First-principles data

Formula	Space group	Case	expt.	Method	Remark	Result
rhombohedral GaAlO3	R3m	-1% (0001) biaxial strain	-	PBE+D3(BJ)	-	mean electron mass 0.32 electron masses
rhombohedral rubidium azide	R-3m	-	-	HSE06@PBE	-	calculated band gap 5.11 eV
tetragonal InBN2	P-4m2	-1% (001) biaxial strain	-	PET-OMat-S (machine-learned potential)	doubtful	mean lattice thermal conductivity at 300 K 30.71 W/(m K); lattice thermal conductivity across the c axis at 300 K 33.07 W/(m K); lattice thermal conductivity along the c axis at 300 K 25.99 W/(m K); mean lattice thermal conductivity at 300 K with a single isotope of each element 30.93 W/(m K)
TaMo2	I4/mmm	-	-	PBEsol	-	density 12.88 g/cm³; mean distance to the nearest neighbour 2.731 Å; lattice constant a 3.170 Å; lattice constant c 9.568 Å; mean distance from the Mo site to its 12 nearest neighbours 2.882 Å
cubic CuAl	P213	-	CuAl (η, C2/m): density = 5.31 g/cm³	PBEsol	-	density 5.641 g/cm³; mean distance to the nearest neighbour 2.466 Å; lattice constant a 4.741 Å; mean distance from the Cu site to its 7 nearest neighbours 2.540 Å
tetragonal CdAlInSe4	I-4	-	-	PBEsol	-	volume 26.5 Å³ per atom
rhombohedral germanium(II) telluride	-	-1% (0001) biaxial strain	-	r²SCAN	-	mean electron mass 0.19 electron masses
B1 common salt	-	-	-	PBEsol	-	mean electron mass 0.39 electron masses